First-principles data

We ran transition-state theory on r2SCAN+rVV10 (no better than guessing on published processes) on the initial uptake of Mo(CO)6 after the inhibitor bis(dimethylamino)dimethylsilane (100 Pa; a layer with a one-molecule gap in each cell wherever it stays) on adsorbate-free W(110) against non-crystalline Si3N4 with 4.3 NH2 and 4.3 NH per square nanometre (precursor gas at 10 Pa) (remark: this method missed its lab check on sticking probabilities; first steps on ideal surfaces, not a film's selectivity; one patch of a glass that a learned potential made; the slab has a lower form; this approach missed its lab check on selectivity; uptake on W(110) may be too high) and found that its log10 of the uptake rate ratio of W(110) to Si3N4 at 150 °C is 11.8, its log10 of the uptake rate ratio of W(110) to Si3N4 at 250 °C is 10.3 and its log10 of the uptake rate ratio of W(110) to Si3N4 at 350 °C is 9.3.